DFT results

(100) tetragonal SrAc2S2H4 surface (I4/mmm), 8.3 Å thick film by hybrid DFT (HSE06) → ionization potential 4.55 eV
MgMoF6 (C2/m), sheet, 1 layer by HLE16 → ionization potential 9.26 eV
(110) cubic Na2LiRhH6 surface (Fm-3m), 7.6 Å thick film by hybrid DFT (HSE06) → ionization potential 6.19 eV
(010) double perovskite Sr2YSbO6 surface, 5.9 Å thick film by HISS+SOC → ionization potential 6.37 eV
alpha-NaVO3 (C2/c), (110) surface, 13.8 Å film by r2SCAN+D3(BJ) → ionization potential 7.22 eV
(11-20) trigonal ordered In0.5Al0.5P0.75As0.25 surface (P3m1), 10.1 Å thick film by hybrid DFT (HSE06) → ionization potential 5.85 eV
RbGaPH (P3m1), (11-20) surface, 5.9 Å film by DFT (r2SCAN) → ionization potential 3.66 eV
(010) monoclinic ordered Hg0.2Zn0.8S0.4Te0.6 surface (Cm), 6.2 Å thick film by vdW-DF3-opt1 → ionization potential 5.55 eV
(11-20) trigonal MgPb2S2Se surface (P-3m1), 8.1 Å thick film by hybrid DFT (HSE06) → ionization potential 5.33 eV
(11-20) trigonal SrPb2Te3 surface (P-3m1), 6.9 Å thick film by r2SCAN+rVV10 → ionization potential 4.37 eV
KNaPH (P3m1), (11-20) surface, 9.9 Å film by hybrid DFT (HSE06) → ionization potential 3.38 eV
(110) antifluorite lithium sulfide surface, 4.0 Å thick film by WC → ionization potential 5.19 eV
orthorhombic palladium phosphide sulfide (PdPS) (Pbcn), nanosheet, 1 layer thick by DFT (LDA) → ionization potential 6.08 eV
rhombohedral Cu2SnBr6 (R-3), nanosheet, layer count 2 by HISS → ionization potential 7.26 eV
(100) orthorhombic ordered Ga0.6Al0.4P surface (Imm2), 3.9 Å thick film by DFT (r2SCAN) → ionization potential 6.04 eV
FrAgS (Cmcm), (100) surface, 10.7 Å film by hybrid DFT (HSE06) → ionization potential 4.65 eV